Computed values

With a collision-limit estimate on CCSD(T)//PBE0-D3(BJ) with Lindemann falloff, we obtain for the gas-phase reaction Al(CH3)BrCl → Al(CH3)Cl + Br (remark: not checked against measurements) an upper bound on the rate constant as log10(k/s⁻¹), 300 °C, 100 Pa N2 of -22.5.
With HSE06 (relaxed in HSE06), we obtain for V_O defect in amorphous In-Ga-Zn oxide, In/Ga/Zn = 1/1/2 (mean of the values at the individual sites) (remark: a learned potential made the glass; probably too shallow; leaves out levels buried in the valence band, so may be too shallow; some of its traps are shallow in r2SCAN, and may ionise in a larger cell) a filled KS defect level referenced to the conduction-band minimum, charge 0 of -1.53 eV.
Calculations on an O atom (of a hydroxyl; neighbours Zn at 2.03 Å (which has 5 O), In at 2.10 Å (5 O), Zn at 2.32 Å (6 O); H at 0.990 Å; 0.99 Å from the defect) at an O vacancy holding two H (charge +2; as one H on metal and a hydroxyl; the missing O was bonded to 3 In and 1 Ga; nearest metals Ga at 1.8 Å, In at 2.3 Å, In at 2.5 Å, In at 2.5 Å and Ga at 3.6 Å) in amorphous In-Ga-Zn oxide (In:Ga:Zn = 2:1:2) with r2SCAN meta-GGA (remark: not checked against measurements; a learned potential made the glass; without the cell's charged background, about 0.2 eV higher per unit of positive charge; with the core hole its sign may differ) yield an initial-state chemical shift of the O 1s binding energy from its mean in the defect-free film of 0.88 eV and an initial-state O 1s core-level binding energy shift relative to the same atom in the defect-free structure of 1.38 eV.
With optB88-vdW//rev-vdW-DF2, we obtain for the reaction Hf(MeCp)(NH2)* → Hf(MeCp)(NH)* + H* on Hf/N-terminated HfN(100) (remark: the same calculation in rev-vdW-DF2 missed its lab check; the program warned about an electronic state; the barrier may be too low, as DFT didn't follow the whole path) an activation energy from the adsorbed reactant of 0.72 eV.
Calculations on Re3P4 (space group C2/m, monoclinic) (r2SCAN-optimized geometry with lattice parameters b < c < a) with PBEsol + Boltzmann transport with a constant relaxation time (remark: the same calculation in r2SCAN missed its lab check on Hall coefficients for a constant mean free path; the mean Hall coefficient's sign depends on the scattering that is assumed; so anisotropic that a polycrystal's value can lie far from the mean) yield a direction-averaged ordinary low-field Hall coefficient RH at 295 K (negative for electrons) of -0.322 ×10⁻¹⁰ m³/C.
Calculations on wurtzite AlN doped with 16.7% In on the cation sites (0 GPa, Al40In8N48 quasirandom supercell, single configuration) with HSE06 hybrid DFT (remark: the same calculation in r2SCAN+rVV10 missed its lab check) yield an ion-clamped dielectric constant perpendicular to c of 4.46 and an ε∞ (E ∥ c) of 4.65.
With ωB97X-D3(BJ), we obtain for gaseous MnI3⁻ (sextet, anion of: manganese triiodide) a Hirshfeld charge of the manganese atom of 0.20 e, a partial charge per I atom (Hirshfeld) of -0.40 e, a Hirshfeld spin population on the Mn atom of 4.64 and a Hirshfeld ρs per I atom of 0.12.
Calculations on gaseous Zn(Me-amd)⁺ (cation of: (N,N'-dimethylacetamidinato)zinc) with ωB97M-V//ωB97X-D3(BJ) yield a 2S+1 (ground state) of 1.
With transition-state theory on r2SCAN-D4//PBE0-D3(BJ), we obtain for the gas-phase reaction Si(nPr)F3 → SiHF3 + propene (remark: not checked against measurements) a log10 of the HPL rate constant k∞ in s⁻¹ at 200 °C of -21.3, a log10 of the HPL rate constant k∞ in s⁻¹ at 300 °C of -15.3 and a log10 of the HPL rate constant k∞ in s⁻¹ at 400 °C of -11.0.
Calculations on the reaction CH3CH* → CH3C* + H* on Si-terminated Mo3Si(110) with r2SCAN+rVV10//rev-vdW-DF2 (remark: not checked against measurements) yield a ΔE_rxn (species adsorbed separately) of 0.28 eV.
Calculations on TiO2 (rutile phase, 8-f.u. supercell, 2 Ti replaced with Zr) (one special quasirandom structure, relaxed to zero stress, P1, a ≤ b in the ideal rutile setting) with DFT-LDA (remark: the same calculation in PBEsol on the r2SCAN+rVV10 structure missed its lab check) yield an aa component of the electronic dielectric tensor of 6.63, an ion-clamped dielectric constant along b of 6.64 and an optical permittivity ε∞ along c of 7.75.
Calculations on a single gas-phase pair of neutral K and Bi atoms (lowest electronic state found, positive when Bi carries the partial positive charge) with scalar-relativistic r2SCAN yield a dipole moment with the atoms 1.3 Å apart of -6.31 D, a dipole moment with the atoms 1.4 Å apart of -6.46 D, a dipole moment with the atoms 1.5 Å apart of -6.48 D, a dipole moment with the atoms 1.6 Å apart of -6.44 D, a dipole moment with the atoms 1.8 Å apart of -6.41 D and a dipole moment with the atoms 2 Å apart of -6.52 D.
With r2SCAN ΔSCF on r2SCAN+rVV10 geometries, we obtain for a C atom (bonded to 2 H, N and C; one of 4 alike) of intact adsorbed Hf(NEtMe)4 on hydroxylated monoclinic HfO2(-111) surface (2.3 terminal OH/nm², 2.3 bridging OH/nm²) (areal coverage of 0.76 per square nanometer) (remark: its lab check passed, but had no case like this) a C 1s binding energy (referenced to the vacuum level of the adsorbate-free surface, calibrated to one measured line) of 290.23 eV.
Calculations on the reaction Mo* + Hhfac(g) → Mo(hfac)(g) + 0.5 H2(g) at the added Mo atom (originally bonded to 4 Mo) on Mo(110) with a single adatom (1.75 nm² supercell) with rev-vdW-DF2//r2SCAN+rVV10 (remark: not checked against measurements) yield an overall energy of reaction per atom etched of 3.54 eV.
With a collision-limit estimate on ωB97M(2)//PBE0-D3(BJ) with Lindemann falloff, we obtain for the gas-phase reaction [CH3][N]1[SiH]2[N]([CH3])[C]12[CH3] → [CH3][N]1[SiH]2[N][C]12[CH3] + CH3 (remark: not checked against measurements) an upper bound on the rate constant as log10(k/s⁻¹), 300 °C, 100 Pa N2 of -7.4.
With PBEsol (partly with r2SCAN force constants) + T-matrix and Boltzmann transport, we obtain for Al_Ga in ZnInGaO4 (space group R3m, rhombohedral) (ordered supercell, charge state 0, 1E+20 defects/cc, isotropic average) (remark: the same calculation in r2SCAN missed its lab check; the real, disordered material conducts heat much less well; probably a little high, from the phonon mesh) a lattice thermal conductivity reduction at 300 K of 2.9 % and a defect contribution to the thermal resistivity at 300 K of 1.3 m K/kW.
With RPBE + defect scattering theory, we obtain for Hf_Au in Au (space group Fm-3m, cubic) a residual resistivity per atomic percent in the dilute limit of 9.68 μΩ cm per at.%.
With LAK on r2SCAN geometries, we obtain for a Ga atom (bonded to 4 O; 3.73 Å from the defect) at an O vacancy holding one H (charge -1; as H on metal; the missing O was bonded to 1 In and 2 Zn; nearest metals Zn at 1.9 Å, Zn at 1.9 Å, In at 2.5 Å, Zn at 3.0 Å and Ga at 3.1 Å) in amorphous mixed oxide of indium, gallium and zinc in the atomic proportions 1:1:4 (remark: such values missed their lab check; a learned potential made the glass; metals trap two of the electrons, and in HSE06 such forms are almost never as stable as charge +1; includes a lasting rearrangement of the glass) a C_Q(⁷¹Ga) of -13.6 MHz.
With ωB97M-V/SMD//B3LYP-D4, we obtain for the aqueous cleavage of the Si-N bond of Si(OH)3-N(CH3)2 (a cluster model of SiCN) by acid hydrolysis with H3O⁺ (3 further explicit waters, etchant at 1 mol/L, an alternative to the lowest path found, associative path) (remark: this method missed its lab check; ωB97M-V's Si-N barriers are far below those from measured etch rates) an activation free energy at 25 °C (largest rise from the reactants or any earlier minimum) of 36.1 kJ mol⁻¹.
Calculations on an O atom (neighbours Zn at 1.89 Å (which has 3 O), Zn at 2.01 Å (4 O), Zn at 2.07 Å (4 O), Ga at 2.08 Å (4 O); 2.62 Å from the defect) at an O vacancy (charge +1; the missing O was bonded to 1 Ga and 3 Zn; nearest metals Ga at 1.9 Å, Zn at 2.2 Å, Zn at 2.3 Å, Zn at 2.5 Å and Zn at 3.5 Å) in amorphous GaZnO_x (Ga/Zn = 1/2) with r2SCAN meta-GGA (remark: a learned potential made the glass; it may ionize in a larger cell; this form is never the stable one in HSE06) yield a local s spin magnetization inside the PAW sphere of 0.012 electrons and a p-projected spin density integrated over the atomic PAW sphere of 0.043 electrons.
With LDA on r2SCAN+rVV10 geometries, we obtain for a free-standing (101) film of 7 cation layers cut from rutile (P42/mnm) GeO2 (bare) (remark: not checked against measurements) an E_surf (mean of both faces) of 1.94 J/m2, an energy relative to bulk rutile (P42/mnm) of 401.4 meV per cation and an unsigned vacuum potential jump ΔV_vac between opposite faces of 0.01 eV.
Calculations on interstitial H near the interface of amorphous SiO2 on amorphous InGaZnO4 (model 2) (amorphous SiO2 layer, 4.0 Å away from interface 2, bonded to 1 oxygen when the charge is +1 and to 1 silicon when it is -1) with HSE06 hybrid DFT (remark: one site in one model; one charge is only metastable; its depth differs with its charge; this method missed its lab check; includes rebonding) yield a mass-weighted structural difference between the equilibrium geometries in charge states +1 and 0 of 4.4 amu^½ Å.
With r2SCAN ΔSCF on r2SCAN+rVV10 geometries, we obtain for a C atom (in C9H21HfO3; bonded to 3 H and C; one of 6 alike) of the adsorbed product of the step O-H* + Hf(OiPr)4 → O-Hf(OiPr)3* + iPrOH on α-cristobalite SiO2(101) with 4.9 single silanols per nm² (coverage 0.61 per nm²) (remark: not checked against measurements; the product may have lower forms) a core-level C 1s binding-energy shift (relative to C bonded to 3 H and C in gaseous Hf(OiPr)4) of 0.07 eV, an initial-state part of the C 1s shift (relative to C bonded to 3 H and C in gaseous Hf(OiPr)4) of 0.54 eV and a final-state (screening) part of the C 1s shift (relative to C bonded to 3 H and C in gaseous Hf(OiPr)4) of -0.47 eV.
Calculations on CF2 adsorbed on Si(111) with monolayer CH3 termination of the top Si atoms (molecular adsorption, coverage 0.87 nm⁻²) with RPBE-D3//r2SCAN+rVV10 (remark: not checked against measurements; at best metastable, as a reacted form is lower in r2SCAN+rVV10) yield an adsorption energy (negative if bound) of -0.10 eV.
With B2GP-PLYP-D3(BJ)//ωB97X-D3(BJ), we obtain for the gas-phase ion-pair formation e⁻ + Co(CO)2(NO)(CNMe) → Co(CO)2(CNMe)⁺ + NO⁻ + e⁻ (CNMe: methyl isocyanide) (remark: not checked against measurements) a thermodynamic threshold energy at 0 K of 7.72 eV.
With HSE06-D3//r2SCAN+rVV10, we obtain for Ta(NMe2)5 adsorbed on bare β-Ga2O3(010) (molecular adsorption, coverage 0.73 nm⁻²) (remark: not checked against measurements; partly dissociated, with a bond stretched by over 18%; the surface is metastable, as it has a lower form; at best metastable, as a reacted form is lower in r2SCAN+rVV10) an adsorption energy (negative if bound) of -3.49 eV.
Calculations on a wurtzite Al0.67Sc0.33N(0001) thin-film capacitor with its top and bottom Pt(111) electrodes shorted together (12 cation planes thick, ordered alloy with zigzag chains of the rarer cation, fcc Pt strained to fit the film, abrupt single-domain model, at the interface that the polarization points away from) with r2SCAN+rVV10 (remark: not checked against measurements) yield an interplanar distance from the film's interfacial cation layer to the nearest electrode plane of 2.57 angstrom, a first-layer buckling of the electrode of 0.40 angstrom, a σ_Bader (electrode half next to the interface) of 0.65 e/nm², a mean Bader charge q_Bader of the film's outermost N of -1.82 e and a max. height of film N above the film's terminating cation layer of 0.50 angstrom.
With HSE06 hybrid DFT, we obtain for B_As in ZB GaAs (lowest-energy structure taken separately for each charge) a (0/-2) charge transition level above the VBM at -1.5% hydrostatic volume change of 0.104 eV, a (0/-2) charge transition level above the VBM at +1.5% hydrostatic volume change of 0.098 eV, a defect level (0/-2) above Ev with -2% biaxial strain in the (001) plane, in the energetically preferred orientation of 0.094 eV, a defect level (0/-2) above Ev with +2% biaxial strain in the (001) plane, in the energetically preferred orientation of 0.035 eV and a thermodynamic transition level (0/-2) relative to the valence band maximum, uniaxial stress along [110] giving +1% strain, energetically preferred orientation of 0.085 eV.
With harmonic transition-state theory on r2SCAN+rVV10//rev-vdW-DF2, we obtain for *ScI3 + *AlCl2 → *AlCl2I + *ScI2 on the mixed Al/Sc-terminated Al3Sc(111) surface (remark: the same calculation in rev-vdW-DF2 missed its lab check on barriers; the barrier may be too low, as DFT didn't follow the whole path) a log10 of the reverse rate coefficient in s⁻¹ per surface site at 300 °C, for unit coverages of the reacting species of 13.1.
Calculations on the reaction of H3PO4 with the arsenic-doped oxide model cluster SiF3-OAs(OH)2 in water that breaks the Si–O bond (associative attack at 1 molar etchant, with 3 more water molecules included explicitly) with LC-ωPBE-D3(BJ)/SMD//B3LYP-D4 (remark: this method missed its lab check) yield an activation free energy at 25 °C (largest rise from the reactants or any earlier minimum) of 43.4 kJ mol⁻¹ and a decadic logarithm of the Eyring–Polanyi rate per bond in s⁻¹ at 25 °C with etchant at 1 mol dm⁻³ of 5.2.
Calculations on Si adatom on C40 NbSi2(11-20) (Nb/Si-terminated) (ideal surface with the energetically preferred termination) with DFT (PBEsol) (remark: the same calculation in r2SCAN missed its lab check on pure metals' adatoms; this ideal face wouldn't be stable in equilibrium) yield a migration barrier parallel to [001] of 1.53 eV and an activation energy for migration across [001] of 1.28 eV.
With r2SCAN meta-GGA, we obtain for Pd_Al in w-AlN (remark: the spin is unsure) a local magnetic moment on the Pd atom in charge state +2, within its PAW sphere of 0.39 μ_B, a local magnetic moment on the Pd atom in charge state +1, within its PAW sphere of 0.80 μ_B, a local magnetic moment on the Pd atom in charge state 0, within its PAW sphere of 1.34 μ_B, a local magnetic moment on the Pd atom in charge state -1, within its PAW sphere of 1.06 μ_B and a local magnetic moment on the Pd atom in charge state -2, within its PAW sphere of 0.59 μ_B.